Computed values

* KPt2Al2 intermetallic (I4/mmm, tetragonal): r2SCAN meta-GGA net magnetization 0.00 Bohr magnetons per atom
* Li2CoBr2Cl2 (Imma, orthorhombic): r2SCAN+rVV10 net magnetization 0.00 Bohr magnetons per atom
* ordered Ba0.5Sr0.5At2 (Pm, monoclinic): r2SCAN+rVV10 net magnetization 0.00 Bohr magnetons per atom
* nickel osmium oxide NiOsO4 (Cmcm, orthorhombic): r2SCAN meta-GGA net magnetization 0.00 Bohr magnetons per atom
* titanium technetium oxide TiTcO4 (I4_1md, tetragonal): r2SCAN+U net magnetization 0.00 Bohr magnetons per atom
* NaSm(CO3)2 (Pmc21): PBE0 (remark: 4f moments left out) net magnetization 0.00 Bohr magnetons per atom
* LiY2AsSe2 (P-3m1, trigonal): HSE06 hybrid DFT net magnetization 0.00 Bohr magnetons per atom
* zinc(II) chloride (ZnCl2) (I4_1/amd, tetragonal): r2SCAN meta-GGA net magnetization 0.00 Bohr magnetons per atom
* neodymium orthoantimonate (NdSbO4) (P2_1/c, monoclinic): r2SCAN meta-GGA (remark: 4f moments left out) net magnetization 0.00 Bohr magnetons per atom
* ZrTiRh2 (Fm-3m): r2SCAN meta-GGA net magnetization 0.00 Bohr magnetons per atom
* Li3CrI6 (C2/m): r2SCAN+rVV10 (remark: the magnetic order is undecided) net magnetization 0.30 Bohr magnetons per atom
* Co2(TeO3)Cl2 (P21/m): r2SCAN+rVV10 net magnetization 0.00 Bohr magnetons per atom
* KCuHfTe2S (Cmcm, orthorhombic): r2SCAN+rVV10 net magnetization 0.00 Bohr magnetons per atom
* Ce3Ni2Ge2N3 (I4/mmm): r2SCAN meta-GGA net magnetization 0.00 Bohr magnetons per atom
* lithium chromium selenide LiCrSe2 (R-3m, rhombohedral): DFT (PBE) net magnetization 0.00 Bohr magnetons per atom
* niobium aluminum boride Nb5Al3B (P6_3/mcm, hexagonal): r2SCAN meta-GGA net magnetization 0.00 Bohr magnetons per atom